Calculated properties

Formula  Space group  Case  Functional  Calculated band gap [eV]  measured
MnSO3·H2O  C2, #5  -  r²SCAN+U  4.50  -
potassium hexafluoroaluminate (K3AlF6)  Fm-3m, #225  -  r2SCAN meta-GGA  7.42  -
AlCuGeSe4  I-4, #82  -  r²SCAN+rVV10  1.36  AlCuGeSe4 (tetragonal): band gap 2.25 eV
Hf3Lu2Ba3O12  P2_1/m, #11  no spin  HSE06 hybrid DFT  5.15  -
scheelite-type lutetium phosphate  -  -  DD-r²SCANH with spin-orbit coupling  9.45  LuPO4 (I41/amd): band gap 8.27 eV (approximate value)
Nb2Sr2Ba2O9  C2/c, #15  -  r²SCANh  4.53  -
RuNaGe4  I4/mcm, #140  -  r2SCAN meta-GGA  0.00  -
ReCN  P6_3mc, #186  -  r2SCAN meta-GGA  0.76  -
matlockite-type BaClF  P4/nmm  -  DD-r²SCANH with spin-orbit coupling  8.63  -
ScWO4  P21  -  r²SCAN+U  1.20  -
Li2HfI6  R3  -  HSE06 hybrid DFT  2.85  -
Ti2Fe3Ge2  R3m  -  DFT (PBE)  0.00  -
silver bismuth telluride (AgBiTe2)  R-3m, #166  -  HSE06 hybrid DFT  0.36  AgBiTe2 (rocksalt (B1), Fm-3m): band gap 0.3 eV
O3-sodium chromite  R-3m, #166  -  r²SCAN+rVV10  2.95  -
IrCr2V3Si2  Pmm2, #25  no spin  r2SCAN meta-GGA  0.00  -
CsCr5Te2Se6  C2/m  -  DFT (PBE)  0.22  -